Calculated properties

| Crystal | Space group | Case | Method | Remark | ²⁹Si HFC A_xx (principal value of smallest magnitude) [MHz] | Middle principal silicon-29 HFC value by magnitude [MHz] | Largest-magnitude principal value of the ²⁹Si hyperfine tensor [MHz] |
|---|---|---|---|---|---|---|---|
| β-Si3N4 | - | vanadium replacing Si, charge -1, spin 1, about Cs symmetry, nucleus: Si with 4 N at 1.67 to 1.75 Å, 2.96 Å from the atom with the most spin, mean of 2 alike | HSE06 | the isotropic part lacks core polarization | -9.12 | -9.62 | -11.7 |
| 4H-SiC | P63mc | Cl on C's site next to Ga on Si's site, 4H polytype, charge -1, spin 1/2, on the hexagonal site of C and the hexagonal site of Si, about C1 symmetry, nucleus: Si with 4 C at 1.89 Å and 1 Si at 2.63 Å, 2.63 Å from the atom with the most spin | HSE06 | rough, as it's sensitive to the k-mesh; the isotropic part lacks core polarization | -19.1 | -19.3 | -23.7 |